Relaxed structures from a DFT study of a Ga vacancy near the interface of HfO2 on GaN(0001)

They can include metastable forms and reference structures, such as a clean host or a free molecule. Learned potentials proposed many of the starting structures, and made any amorphous part.

A periodic cell (Ga74H4Hf36N75O73, charge +3), relaxed in r2SCAN:
262
Lattice="11.4785 0 0 -0.4415 11.47 0 0.3635 -0.1144 23.3649" pbc="T T T"
N 10.284 7.886 0.032
N 1.028 10.293 0.049
N 6.719 0.406 0.08
N 8.954 2.607 0.082
N 5.782 3.381 0.079
N 2.574 3.97 0.089
N 10.988 4.724 0.12
N 1.864 6.984 0.064
N 0.561 1.579 0.195
N 4.889 6.388 0.189
N 7.005 8.641 0.2
N 8.02 5.658 0.272
N 4.151 9.329 0.332
N 9.334 10.924 0.315
N 3.678 0.985 0.371
Ga 4.365 4.555 0.698
Ga 3.515 7.588 0.725
Ga 8.845 9.072 0.66
Ga 2.802 10.62 0.737
Ga 8.49 0.852 0.762
Ga 10.736 2.923 0.812
Ga 7.552 3.797 0.76
Ga 1.269 5.261 0.789
Ga 9.874 6.128 0.767
Ga 5.86 10.08 0.831
Ga 5.405 1.634 0.854
Ga 2.244 2.211 0.877
Ga 6.634 6.869 0.935
Ga -0.336 11.365 0.954
N 8.492 0.763 2.74
N 7.58 3.812 2.74
N 4.446 4.564 2.713
N 1.37 5.289 2.711
N 9.784 6.105 2.745
N 8.889 9.142 2.702
N 5.402 1.539 2.793
N 2.274 2.263 2.822
N 10.68 3.029 2.781
N 5.837 9.988 2.798
N 2.733 10.68 2.75
N 6.65 6.872 2.85
N -0.37 11.395 2.861
N 3.276 7.481 2.954
N 2.133 7.347 3.263
Ga 6.751 0.306 3.442
Ga 3.641 1.066 3.42
Ga 8.92 2.546 3.412
Ga 5.813 3.325 3.4
Ga 2.68 4.096 3.404
Ga 11.143 4.843 3.414
Ga 8.013 5.553 3.428
Ga 7.105 8.676 3.433
Ga 9.31 10.921 3.429
Ga 0.504 1.806 3.459
Ga 4.978 6.207 3.496
Ga 9.901 7.794 3.526
Ga 4.111 9.621 3.498
Ga 1.075 10.471 3.584
N 5.817 3.32 5.346
N 6.718 0.248 5.372
N 3.616 0.993 5.357
N 0.508 1.763 5.391
N 8.914 2.538 5.368
N 2.72 4.066 5.355
N 11.111 4.831 5.367
N 8.031 5.605 5.37
N 4.93 6.363 5.384
N 1.871 7.128 5.416
N 10.227 7.895 5.371
N 7.155 8.658 5.372
N 4.072 9.416 5.378
N 0.97 10.178 5.417
N 9.336 10.935 5.369
Ga 11.519 -0.001 6.047
Ga 8.475 0.76 6.032
Ga 5.39 1.525 5.988
Ga 2.283 2.284 5.997
Ga 10.675 3.058 6.039
Ga 7.587 3.81 6.008
Ga 4.475 4.565 6.014
Ga 1.404 5.357 5.988
Ga 9.801 6.079 6.05
Ga 6.706 6.88 6.036
Ga 3.596 7.628 6.035
Ga 0.544 8.358 6.008
Ga 5.848 9.937 6.04
Ga 8.899 9.182 6.072
Ga 2.759 10.697 6.063
N 5.394 1.504 7.912
N 2.289 2.278 7.931
N 7.595 3.81 7.946
N 4.498 4.583 7.939
N 11.543 -0.004 7.97
N 8.479 0.734 7.971
N 10.683 3.058 8.002
N 1.391 5.343 7.968
N 9.786 6.113 7.984
N 6.688 6.886 7.974
N 3.603 7.642 7.979
N 0.492 8.396 7.962
N 8.902 9.167 7.998
N 5.818 9.922 7.964
N 2.731 10.687 7.971
Ga 5.815 3.285 8.544
Ga 6.702 0.233 8.602
Ga 3.631 1.022 8.562
Ga 0.543 1.768 8.617
Ga 8.905 2.518 8.592
Ga 2.732 4.062 8.557
Ga 11.114 4.856 8.649
Ga 8.01 5.603 8.598
Ga 4.918 6.363 8.617
Ga 1.829 7.128 8.609
Ga 4.062 9.416 8.626
Ga 0.945 10.186 8.583
Ga 10.21 7.892 8.664
Ga 7.136 8.669 8.665
Ga 9.359 10.941 8.669
N 6.705 0.214 10.535
N 3.653 1.021 10.475
N 5.815 3.264 10.46
N 2.767 4.049 10.489
N 7.979 5.599 10.534
N 0.938 10.205 10.507
N 0.57 1.776 10.582
N 8.899 2.495 10.555
N 4.884 6.365 10.572
N 1.8 7.129 10.589
N 10.189 7.892 10.613
N 7.122 8.688 10.606
N 4.035 9.426 10.564
N 9.382 10.941 10.618
N 11.109 4.87 10.652
Ga 7.55 3.795 11.044
Ga 2.376 2.281 11.138
Ga 10.677 3.045 11.08
Ga 4.529 4.538 11.128
Ga 1.472 5.292 11.144
Ga 0.471 8.457 11.133
Ga 2.711 10.728 11.086
Ga 8.447 0.681 11.17
Ga 5.407 1.506 11.174
Ga 6.672 6.903 11.161
Ga 3.565 7.664 11.198
Ga 11.582 -0.012 11.264
Ga 9.703 6.129 11.297
Ga 5.774 9.953 11.277
Ga 8.884 9.168 11.37
O 10.593 2.831 12.93
O 7.49 3.678 12.903
H 8.857 9.261 12.919
O 2.482 11.052 12.859
O 5.396 1.284 12.977
O 2.509 2.402 13.028
O 4.807 4.234 12.951
O 2.063 5.282 12.956
O 6.388 6.901 12.996
O 0.618 8.642 13.006
O 0.321 0.094 13.136
O 8.306 0.621 13.084
O 9.213 6.25 13.058
O 3.37 7.881 13.081
O 5.62 9.952 13.127
Hf 8.801 2.484 13.878
Hf 1.524 7.058 13.898
Hf 0.689 1.947 13.974
Hf 3.917 0.838 14.147
Hf 6.45 5.106 14.077
Hf 5.104 8.028 14.193
Hf 3.351 4.362 14.341
Hf 1.214 10.216 14.329
O 4.694 6.039 14.627
Hf 6.841 11.092 14.578
O 11.415 5.999 14.666
O 8.886 4.131 15.028
Hf 9.403 6.21 14.99
O 6.768 9.019 14.962
O 3.075 10.454 15.146
O 1.88 0.832 15.161
O 1.471 3.418 15.2
O 10.436 1.862 15.351
O 3.983 2.54 15.441
O 2.4 5.928 15.441
O 5.555 0.392 15.542
O 7.735 1.736 15.508
O 1.432 8.294 15.499
O 7.406 6.352 15.573
O 5.995 4.119 15.783
O 11.306 10.188 15.787
O 8.501 10.73 15.854
O 4.238 8.377 16.133
O 9.666 7.957 16.213
Hf 0.666 4.957 16.301
Hf 10.654 0.187 16.643
Hf 7.8 8.845 16.619
Hf 5.997 2.226 16.67
O 9.938 5.273 16.821
Hf 4.168 10.395 16.832
Hf 9.316 3.141 16.864
Hf 2.498 2.19 16.98
Hf 2.924 7.144 17.026
Hf -0.032 8.604 17.144
O 6.197 10.155 17.133
O 4.581 5.879 17.347
O 2.382 4.323 17.363
Hf 6.638 5.463 17.384
O 0.801 1.241 17.519
O 0.705 6.592 17.499
O 7.506 3.451 17.578
O 11.322 3.666 17.641
O 3.507 0.501 17.688
O 6.832 7.507 17.881
O 1.993 8.894 17.921
O 9.767 1.448 18.02
O 4.4 2.813 18.081
O 10.598 10.209 18.174
O 6.067 0.919 18.344
O 8.167 9.558 18.639
Hf 3.801 4.663 18.759
Hf 10.357 5.563 18.816
O 8.379 5.792 18.787
O 4.376 9.849 18.852
O 10.425 7.622 19.088
Hf 6.35 10.58 19.127
Hf 11.503 2.272 19.155
O 5.846 4.825 19.22
O 3 6.752 19.165
O 2.139 2.698 19.341
Hf 4.266 1.131 19.591
Hf 7.851 7.581 19.644
O 10.03 3.7 19.652
Hf 2.83 8.992 19.74
Hf 9.599 10.494 19.914
O 11.343 0.579 20.27
O 2.274 10.789 20.304
O 8.315 0.165 20.396
O 6.396 8.927 20.4
O 5.66 0.041 20.739
O 5.503 2.49 20.684
O 1.281 5.123 20.689
O 3.869 4.685 20.927
O 8.957 8.749 20.96
Hf 6.159 4.359 21.101
O 9.989 5.878 21.063
O 1.291 7.986 21.088
O 6.829 6.461 21.165
Hf 10.713 7.803 21.155
O 3.965 7.999 21.203
O 11.09 9.885 21.248
O 11.663 2.818 21.291
O 7.914 3.379 21.259
Hf 2.649 6.387 21.258
O 2.927 1.489 21.377
Hf 2.115 3.341 21.414
Hf 7.047 1.306 21.468
Hf 1.366 0.03 21.559
Hf 9.977 3.9 21.662
Hf 5.807 8.025 22.004
H 8.279 5.763 22.641
H 3.974 0.975 22.716
H 9.809 10.806 22.667
Ga 1.027 8.338 23.265

A periodic cell (Ga74H4Hf36N75O73, charge +3), relaxed in r2SCAN:
262
Lattice="11.4785 0 0 -0.4415 11.47 0 0.3635 -0.1144 23.3649" pbc="T T T"
N 10.301 7.888 0.032
N 1.046 10.319 0.043
N 6.717 0.431 0.08
N 0.594 1.642 0.143
N 8.918 2.634 0.098
N 5.749 3.472 0.113
N 2.558 4.027 0.199
N 10.977 4.721 0.207
N 1.864 6.995 0.246
N 7.033 8.66 0.233
N 3.678 1.036 0.314
N 8.02 5.688 0.301
N 4.83 6.487 0.332
N 9.349 10.951 0.297
N 4.155 9.344 0.358
Ga 8.885 9.083 0.684
Ga 2.825 10.662 0.738
Ga 8.49 0.868 0.767
Ga 5.404 1.69 0.834
Ga 10.706 2.916 0.804
Ga 7.534 3.837 0.792
Ga 4.351 4.639 0.769
Ga 1.226 5.264 0.844
Ga 9.874 6.153 0.799
Ga 2.261 2.232 0.902
Ga 5.875 10.1 0.862
Ga -0.313 11.408 0.918
Ga 6.638 6.899 0.995
Ga 3.455 7.662 1.036
N 8.512 0.771 2.738
N 9.009 9.108 2.719
N 2.788 10.747 2.747
N 5.417 1.589 2.777
N 2.28 2.275 2.83
N 10.699 2.987 2.776
N 7.586 3.859 2.762
N 4.377 4.635 2.767
N 9.889 6.115 2.772
N 5.888 9.993 2.818
N -0.324 11.382 2.829
N 6.654 6.89 2.9
N 3.269 7.681 3.1
N 0.991 8.215 3.133
Ga 11.265 4.788 3.312
Ga 6.759 0.326 3.426
Ga 3.663 1.073 3.416
Ga 0.521 1.747 3.446
Ga 8.922 2.563 3.401
Ga 5.798 3.384 3.4
Ga 2.579 4.125 3.357
Ga 8.076 5.61 3.437
Ga 7.209 8.684 3.431
Ga 9.352 10.916 3.4
Ga 4.887 6.327 3.514
Ga 10.29 7.846 3.47
Ga 4.126 9.583 3.46
Ga 1.092 10.287 3.466
N 2.006 7.686 3.734
N 1.954 7.311 5.079
N 5.837 3.349 5.344
N 2.736 4.112 5.326
N 11.154 4.864 5.308
N 6.75 0.285 5.362
N 3.649 1.039 5.355
N 0.534 1.787 5.38
N 8.939 2.564 5.359
N 8.071 5.623 5.377
N 4.973 6.385 5.415
N 10.262 7.912 5.39
N 7.188 8.682 5.376
N 4.113 9.482 5.379
N 1.01 10.226 5.383
N 9.371 10.952 5.351
Ga 11.556 0.017 6.017
Ga 8.511 0.775 6.012
Ga 5.423 1.552 5.981
Ga 2.307 2.296 5.978
Ga 10.695 3.071 6.01
Ga 7.612 3.833 5.997
Ga 4.511 4.594 6.002
Ga 1.398 5.282 5.988
Ga 9.83 6.115 6.019
Ga 6.755 6.902 6.03
Ga 3.726 7.702 6.014
Ga 0.508 8.469 6.005
Ga 5.892 9.975 6.024
Ga 2.78 10.74 6.035
Ga 8.93 9.193 6.05
N 5.422 1.515 7.907
N 2.311 2.299 7.913
N 7.619 3.82 7.938
N 4.52 4.594 7.927
N 1.423 5.382 7.917
N 3.611 7.653 7.934
N 0.54 8.398 7.931
N 11.57 0.005 7.95
N 8.508 0.744 7.956
N 10.712 3.077 7.978
N 9.816 6.118 7.965
N 6.716 6.898 7.973
N 8.933 9.177 7.989
N 5.849 9.931 7.957
N 2.757 10.704 7.953
Ga 3.658 1.035 8.545
Ga 5.841 3.295 8.536
Ga 2.767 4.073 8.544
Ga 6.732 0.241 8.595
Ga 0.565 1.777 8.598
Ga 8.929 2.525 8.577
Ga 11.129 4.869 8.637
Ga 8.037 5.61 8.589
Ga 4.947 6.371 8.603
Ga 1.861 7.149 8.61
Ga 10.233 7.897 8.643
Ga 4.089 9.438 8.607
Ga 0.977 10.206 8.563
Ga 7.167 8.678 8.664
Ga 9.384 10.95 8.654
N 5.832 3.266 10.45
N 6.728 0.208 10.529
N 3.672 1.015 10.456
N 8.92 2.489 10.54
N 2.788 4.047 10.469
N 8.004 5.593 10.525
N 4.058 9.417 10.547
N 0.959 10.194 10.483
N 0.587 1.772 10.566
N 11.136 4.867 10.635
N 4.905 6.365 10.558
N 1.827 7.12 10.569
N 10.216 7.887 10.592
N 7.145 8.678 10.609
N 9.4 10.939 10.606
Ga 7.57 3.789 11.035
Ga 2.397 2.273 11.12
Ga 10.693 3.04 11.07
Ga 4.552 4.537 11.132
Ga 1.498 5.282 11.14
Ga 0.495 8.448 11.119
Ga 2.731 10.72 11.067
Ga 11.602 -0.025 11.24
Ga 8.466 0.674 11.174
Ga 5.427 1.503 11.156
Ga 6.696 6.891 11.17
Ga 3.59 7.659 11.197
Ga 9.722 6.127 11.29
Ga 5.797 9.946 11.279
Ga 8.909 9.163 11.358
O 2.499 10.999 12.845
O 10.591 2.809 12.921
O 7.494 3.635 12.886
O 2.093 5.252 12.941
H 8.895 9.251 12.909
O 5.408 1.257 12.953
O 2.524 2.347 13.001
O 4.825 4.212 12.954
O 9.222 6.247 13.048
O 6.401 6.834 13.005
O 0.637 8.601 12.986
O 0.336 0.045 13.112
O 8.312 0.595 13.098
O 3.386 7.837 13.076
O 5.649 9.914 13.129
Hf 0.694 1.897 13.933
Hf 8.805 2.453 13.883
Hf 1.521 7.007 13.896
Hf 3.956 0.768 14.123
Hf 6.482 5.046 14.112
Hf 5.107 7.963 14.203
Hf 1.225 10.163 14.323
Hf 3.374 4.318 14.355
O 11.404 5.947 14.639
Hf 6.874 11.014 14.603
O 4.72 5.991 14.653
O 8.788 4.127 15.013
Hf 9.393 6.199 14.988
O 6.772 8.956 14.973
O 1.9 0.797 15.148
O 1.474 3.376 15.113
O 3.092 10.393 15.133
O 10.435 1.828 15.331
O 4.022 2.459 15.42
O 2.403 5.879 15.42
O 5.586 0.318 15.544
O 1.413 8.261 15.476
O 7.745 1.722 15.552
O 7.393 6.355 15.644
O 5.958 4.069 15.81
O -0.147 10.181 15.79
O 8.502 10.657 15.886
O 4.224 8.29 16.137
O 9.668 7.916 16.235
Hf 0.655 4.866 16.259
Hf 10.629 0.148 16.645
Hf 5.997 2.156 16.698
Hf 7.749 8.698 16.668
O 9.921 5.245 16.777
Hf 4.171 10.295 16.833
Hf 2.513 2.065 16.891
Hf 9.26 3.1 16.864
Hf 2.909 7.042 17.052
Hf -0.006 8.557 17.136
O 6.2 10.07 17.144
O 2.392 4.161 17.253
Hf 6.535 5.418 17.434
O 4.486 5.77 17.395
O 0.749 6.508 17.419
O 0.821 1.24 17.573
O 7.46 3.417 17.613
O 11.254 3.621 17.597
O 3.499 0.377 17.683
O 2.01 8.811 17.925
O 9.74 1.426 17.997
O 6.706 7.453 17.974
O 4.266 2.656 18.18
O 10.59 10.167 18.15
O 6.092 0.843 18.358
O 8.35 5.817 18.742
O 8.164 9.433 18.66
Hf 3.648 4.526 18.837
Hf 10.31 5.566 18.751
O 4.38 9.771 18.87
O 10.681 7.575 19.076
Hf 6.367 10.468 19.141
Hf 11.463 2.305 19.175
O 5.743 4.714 19.246
O 2.911 6.613 19.246
O 1.861 3.202 19.499
Hf 4.301 0.944 19.614
O 9.967 3.728 19.614
Hf 7.742 7.496 19.775
Hf 2.823 8.869 19.764
Hf 9.631 10.413 19.898
O 11.387 0.537 20.228
O 2.37 10.713 20.332
O 8.35 0.08 20.379
O 6.398 8.89 20.511
O 5.707 -0.075 20.754
O 5.478 2.357 20.753
O 9.022 8.635 20.91
O 3.816 4.605 21.011
O 9.873 5.889 21.025
Hf 6.056 4.255 21.134
Hf 10.805 7.719 21.147
O 2.811 1.528 21.169
O 7.862 3.305 21.244
O 1.172 5.239 21.168
O 1.385 7.99 21.203
O 3.985 7.957 21.21
O 11.124 9.823 21.206
O 11.458 2.788 21.321
O 6.72 6.381 21.252
Hf 7.085 1.219 21.447
Hf 1.402 -0.041 21.507
Hf 2.721 6.341 21.454
Hf 1.896 3.345 21.559
Hf 9.845 3.917 21.634
Hf 5.736 8.019 22.143
H 9.795 10.832 22.647
H 3.983 1.03 22.662
H 8.255 5.814 22.677
Ga 1.035 8.35 23.359

A periodic cell (Ga74H4Hf36N75O73, charge +3), relaxed in r2SCAN:
262
Lattice="11.4785 0 0 -0.4415 11.47 0 0.3635 -0.1144 23.3649" pbc="T T T"
N 10.316 7.91 0.017
N 1.058 10.358 0.025
N 6.74 0.441 0.09
N 8.96 2.658 0.12
N 5.777 3.448 0.099
N 1.909 7.083 0.09
N 0.604 1.663 0.195
N 2.572 4.061 0.215
N 4.885 6.454 0.212
N 7.044 8.671 0.212
N 3.677 1.061 0.338
N 11.003 4.773 0.251
N 8.026 5.691 0.28
N 4.179 9.375 0.305
N 9.371 10.969 0.313
Ga 4.386 4.628 0.743
Ga 1.265 5.388 0.676
Ga 8.892 9.103 0.68
Ga 2.835 10.676 0.733
Ga 8.512 0.885 0.779
Ga 5.417 1.683 0.85
Ga 10.743 2.963 0.837
Ga 7.55 3.838 0.794
Ga 9.86 6.182 0.799
Ga 2.268 2.278 0.93
Ga 3.532 7.654 0.869
Ga 5.884 10.102 0.857
Ga 6.644 6.907 0.964
Ga -0.293 11.42 0.954
N 4.477 4.596 2.741
N 8.985 9.115 2.715
N 2.757 10.73 2.736
N 8.52 0.775 2.753
N 5.41 1.56 2.788
N 10.757 3.07 2.819
N 7.599 3.84 2.764
N 9.76 6.127 2.769
N 5.833 9.96 2.818
N 2.288 2.364 2.862
N 1.491 5.778 2.853
N 6.601 6.897 2.873
N 3.181 7.511 2.877
N -0.29 11.362 2.864
N 1.803 7.134 2.998
N 0.894 8.04 3.062
Ga 6.744 0.291 3.431
Ga 3.641 1.056 3.421
Ga 8.944 2.569 3.418
Ga 5.832 3.344 3.41
Ga 11.082 4.899 3.438
Ga 7.99 5.611 3.445
Ga 7.177 8.68 3.426
Ga 4.035 9.489 3.435
Ga 9.363 10.913 3.409
Ga 0.546 1.758 3.478
Ga 2.764 4.157 3.452
Ga 4.838 6.32 3.474
Ga 10.239 7.829 3.457
Ga 1.098 10.15 3.477
N 6.721 0.243 5.365
N 3.616 1.016 5.359
N 0.526 1.753 5.404
N 8.935 2.551 5.371
N 5.817 3.331 5.354
N 2.697 4.146 5.38
N 11.153 4.876 5.376
N 8.017 5.618 5.386
N 4.866 6.396 5.39
N 10.297 7.884 5.384
N 7.177 8.658 5.37
N 4.035 9.378 5.359
N 0.995 10.107 5.394
N 9.361 10.929 5.355
Ga 8.494 0.748 6.011
Ga 5.398 1.524 5.981
Ga 2.287 2.305 5.999
Ga 10.702 3.061 6.037
Ga 7.595 3.816 6.007
Ga 4.493 4.591 6.021
Ga 9.788 6.112 6.046
Ga 6.676 6.898 6.026
Ga 8.936 9.163 6.047
Ga 5.834 9.917 6.006
Ga 2.75 10.698 6.025
Ga 11.12 11.424 6.016
Ga 1.417 5.465 6.068
Ga 3.495 7.618 6.062
Ga 0.607 8.302 6.074
N 5.402 1.496 7.907
N 2.297 2.282 7.929
N 7.599 3.801 7.945
N 4.501 4.58 7.943
N 5.816 9.908 7.943
N 2.735 10.68 7.949
N 11.558 -0.019 7.952
N 8.49 0.723 7.955
N 10.694 3.057 7.998
N 1.396 5.349 8.013
N 9.787 6.104 7.986
N 6.679 6.879 7.97
N 3.581 7.629 8.001
N 0.507 8.375 8.012
N 8.911 9.154 7.987
Ga 3.639 1.008 8.542
Ga 5.819 3.276 8.539
Ga 6.712 0.216 8.581
Ga 0.549 1.753 8.602
Ga 8.91 2.505 8.578
Ga 2.745 4.054 8.572
Ga 8.005 5.597 8.59
Ga 4.918 6.356 8.625
Ga 4.064 9.415 8.615
Ga 0.957 10.183 8.58
Ga 9.369 10.929 8.649
Ga 11.106 4.85 8.663
Ga 1.832 7.123 8.684
Ga 10.205 7.882 8.671
Ga 7.14 8.662 8.651
N 6.714 0.191 10.518
N 3.659 0.996 10.456
N 8.903 2.476 10.542
N 5.814 3.25 10.455
N 2.776 4.029 10.498
N 7.981 5.581 10.526
N 0.943 10.184 10.503
N 0.573 1.756 10.572
N 4.886 6.348 10.581
N 1.803 7.108 10.641
N 10.189 7.875 10.621
N 7.124 8.667 10.599
N 4.041 9.406 10.558
N 9.386 10.924 10.605
N 11.113 4.854 10.663
Ga 7.552 3.776 11.03
Ga 5.415 1.484 11.148
Ga 2.386 2.252 11.123
Ga 10.678 3.024 11.069
Ga 4.537 4.52 11.147
Ga 0.467 8.443 11.143
Ga 2.716 10.707 11.073
Ga 8.451 0.662 11.162
Ga 1.479 5.26 11.169
Ga 6.678 6.883 11.166
Ga 3.577 7.65 11.216
Ga 11.585 -0.035 11.25
Ga 9.699 6.111 11.298
Ga 5.781 9.935 11.273
Ga 8.881 9.154 11.364
O 5.414 1.246 12.949
O 10.591 2.808 12.923
O 7.488 3.638 12.884
H 8.847 9.257 12.914
O 2.49 10.998 12.851
O 2.526 2.324 13.005
O 4.826 4.212 12.97
O 2.1 5.246 12.967
O 6.395 6.85 13.003
O 0.614 8.612 13.011
O 0.326 0.05 13.124
O 8.311 0.599 13.086
O 9.188 6.231 13.053
O 3.384 7.854 13.097
O 5.645 9.918 13.126
Hf 0.696 1.907 13.931
Hf 8.803 2.46 13.87
Hf 1.529 7.02 13.89
Hf 3.947 0.78 14.111
Hf 6.488 5.061 14.1
Hf 5.117 7.98 14.204
Hf 1.219 10.172 14.328
Hf 3.388 4.339 14.378
O 11.406 5.96 14.637
Hf 6.87 11.035 14.583
O 4.722 6.009 14.657
O 8.802 4.129 15.006
Hf 9.394 6.207 14.984
O 6.782 8.977 14.968
O 1.471 3.389 15.117
O 3.086 10.415 15.138
O 1.886 0.806 15.161
O 10.436 1.843 15.339
O 4.023 2.467 15.414
O 2.401 5.904 15.43
O 5.585 0.334 15.534
O 7.742 1.727 15.533
O 1.422 8.268 15.486
O 7.397 6.349 15.621
O 5.954 4.085 15.802
O 11.324 10.184 15.794
O 8.513 10.688 15.876
O 4.238 8.32 16.145
O 9.675 7.933 16.222
Hf 0.662 4.891 16.257
Hf 10.648 0.172 16.649
Hf 7.78 8.76 16.649
Hf 6.006 2.176 16.677
Hf 9.275 3.111 16.849
O 9.921 5.254 16.771
Hf 4.184 10.33 16.822
Hf 2.516 2.079 16.881
Hf 2.916 7.078 17.042
Hf -0.011 8.574 17.136
O 6.212 10.102 17.141
O 2.412 4.178 17.235
Hf 6.559 5.439 17.416
O 4.505 5.805 17.388
O 0.737 6.524 17.445
O 0.827 1.264 17.579
O 7.474 3.431 17.589
O 11.262 3.651 17.608
O 3.506 0.405 17.677
O 6.762 7.48 17.938
O 2.014 8.841 17.921
O 9.752 1.442 18.003
O 4.284 2.674 18.164
O 10.622 10.194 18.163
O 6.106 0.883 18.349
O 8.193 9.494 18.641
Hf 10.313 5.568 18.745
O 8.351 5.798 18.741
Hf 3.682 4.532 18.802
O 4.388 9.861 18.871
O 10.58 7.593 19.058
Hf 6.395 10.523 19.128
Hf 11.485 2.334 19.181
O 5.764 4.727 19.229
O 2.921 6.641 19.215
O 1.89 3.219 19.485
Hf 4.325 0.969 19.605
O 9.995 3.741 19.639
Hf 7.811 7.534 19.715
Hf 2.829 8.957 19.747
Hf 9.644 10.466 19.902
O 11.393 0.581 20.24
O 2.358 10.777 20.327
O 8.361 0.13 20.384
O 6.431 8.914 20.447
O 5.503 2.397 20.736
O 5.728 -0.039 20.758
O 9.024 8.695 20.918
O 3.826 4.635 20.981
O 9.897 5.911 21.029
Hf 6.091 4.295 21.118
Hf 10.787 7.759 21.132
O 1.365 8.039 21.106
O 2.844 1.562 21.194
O 1.183 5.263 21.184
O 6.774 6.422 21.181
O 4.008 8.027 21.169
O 11.128 9.872 21.223
O 11.511 2.818 21.343
O 7.892 3.344 21.256
Hf 2.739 6.394 21.322
Hf 1.402 0.02 21.529
Hf 7.093 1.259 21.465
Hf 1.953 3.384 21.539
Hf 9.882 3.941 21.651
Hf 5.791 8.04 22.07
H 3.975 1.064 22.687
H 8.256 5.809 22.655
H 9.829 10.85 22.663
Ga 1.048 8.404 23.259
